DFT results

Q: What does PBEsol on r²SCAN geometries give for one impact of a neutral 50 eV Ar atom on clean (100) surface of germanium with buckled dimers in a p(2×2) arrangement (incident along the normal, aimed at a point 0.1 Å from the middle of the widest gap between the top atoms, on a line that passes 1.88 Å from Ge 1.6 Å below the top and 0.26 Å from Ge 3.0 Å below the top, slab at 0 K) (remark: not checked against measurements; not converged with the k-mesh; one trajectory, not a mean; too near zero to tell its sign)?
A: The lasting energy change (of the relaxed slab and whatever left it, at rest, over the untouched slab and the free projectile) is 0.09 eV.

Q: What does r²SCAN give for one impact of a neutral 5 eV Cl atom on clean TiN(100) surface (incident along the normal, aimed at a point 0.1 Å from the highest Ti atom, on a line that passes 0.10 Å from Ti 0.2 Å below the top and 0.10 Å from N 2.2 Å below the top, slab at 0 K) (remark: not checked against measurements; one trajectory, not a mean)?
A: The lasting energy change (of the relaxed slab holding the Cl and whatever left it, at rest, over the untouched slab and the free projectile) is -4.04 eV.

Task: estimate the r²SCAN result for one impact of a neutral 5 eV F atom on free-standing single-layer hexagonal BN (incident along the normal, on a line that passes 0.71 Å from B at the top and 0.73 Å from N at the top, slab at 0 K) (remark: not checked against measurements; one trajectory, not a mean).
Answer: lasting energy change (of the relaxed slab holding the F and whatever left it, at rest, over the untouched slab and the free projectile) -1.40 eV

Task: estimate the r²SCAN result for one impact of a neutral 50 eV Ar atom on Cl-exchanged α-quartz SiO₂(0001) (9.7 geminal silanols per nm², 9.7 OH→Cl exchanges per nm²) (incident along the normal, aimed at a point 0.1 Å from the highest Si atom, on a line that passes 1.31 Å from Cl 1.5 Å above the top and 0.10 Å from Si at the top, slab at 0 K) (remark: not checked against measurements; one trajectory, not a mean).
Answer: lasting energy change (of the relaxed slab and whatever left it, at rest, over the untouched slab and the free projectile) 9.31 eV

Task: estimate the PBEsol on r²SCAN geometries result for one impact of a neutral 50 eV Ar atom on clean (100) surface of silicon with buckled dimers in a p(2×2) arrangement (incident along the normal, on a line that passes 1.79 Å from Si at the top and 0.84 Å from Si 1.4 Å below the top, slab at 0 K) (remark: not checked against measurements; not converged with the k-mesh; one trajectory, not a mean).
Answer: lasting energy change (of the relaxed slab and whatever left it, at rest, over the untouched slab and the free projectile) 9.43 eV

Task: estimate the PBEsol on r²SCAN geometries result for one impact of a neutral 15 eV Ar atom on bare non-crystalline Al₂O₃ (incident along the normal, aimed at a point 0.1 Å from the middle of the widest gap between the top atoms, on a line that passes 0.60 Å from O 1.6 Å below the top and 1.78 Å from Al 1.7 Å below the top, slab at 0 K) (remark: not checked against measurements; one trajectory, not a mean; a learned potential made the glass; too near zero to tell its sign).
Answer: lasting energy change (of the relaxed slab and whatever left it, at rest, over the untouched slab and the free projectile) -0.02 eV

Q: What does PBEsol on r²SCAN geometries give for one impact of a neutral 50 eV Ar atom on (0001) surface of β-Si₃N₄ bearing 6.0 NH₂ and 6.0 NH per nm², with 4.0 NH₂ per nm² replaced by F (incident along the normal, aimed at a point 0.1 Å from the highest Si atom, on a line that passes 0.54 Å from H 0.8 Å above the top and 0.95 Å from N at the top, slab at 0 K) (remark: not checked against measurements; a longer run might end differently; one trajectory, not a mean)?
A: The lasting energy change (of the relaxed slab and whatever left it, at rest, over the untouched slab and the free projectile) is 5.88 eV.

Q: What does PBEsol on r²SCAN geometries give for one impact of a neutral 25 eV C atom on bare (1̄11)-oriented monoclinic HfO₂ surface (incident along the normal, aimed at a point 0.1 Å from the highest Hf atom, on a line that passes 1.69 Å from O at the top and 0.10 Å from Hf 0.9 Å below the top, slab at 0 K) (remark: not checked against measurements; one trajectory, not a mean; too near zero to tell its sign)?
A: The lasting energy change (of the relaxed slab and whatever left it, at rest, over the untouched slab and the free projectile) is 0.10 eV.

Task: estimate the PBEsol on r²SCAN geometries result for one impact of a neutral 15 eV Ar atom on bare Si₀.₅Ge₀.₅(100)-p(2×2) with asymmetric dimers (incident along the normal, aimed at a point 0.1 Å from the highest Si atom, on a line that passes 0.10 Å from Si 0.9 Å below the top and 1.97 Å from Ge 3.1 Å below the top, slab at 0 K) (remark: not checked against measurements; not converged with the k-mesh; one trajectory, not a mean).
Answer: lasting energy change (of the relaxed slab and whatever left it, at rest, over the untouched slab and the free projectile) 1.63 eV

Task: estimate the RPBE on r²SCAN geometries result for one impact of a neutral 25 eV Ar atom on GaN(0001) with three Cl for every four top Ga atoms (incident along the normal, on a line that passes 1.42 Å from Cl 1.8 Å above the top and 0.16 Å from Ga 0.1 Å below the top, slab at 0 K) (remark: not checked against measurements; one trajectory, not a mean; too near zero to tell its sign).
Answer: lasting energy change (of the relaxed slab and whatever left it, at rest, over the untouched slab and the free projectile) 0.02 eV

Q: What does PBEsol on r²SCAN geometries give for one impact of a neutral 50 eV Ar atom on AlN(0001):NH₂(0.75 ML)+NH₃(0.25 ML) on top Al atoms (incident along the normal, on a line that passes 0.88 Å from H 0.5 Å above the top and 0.77 Å from H 0.3 Å above the top, slab at 0 K) (remark: not checked against measurements; a longer run might end differently; one trajectory, not a mean)?
A: The lasting energy change (of the relaxed slab and whatever left it, at rest, over the untouched slab and the free projectile) is 6.98 eV.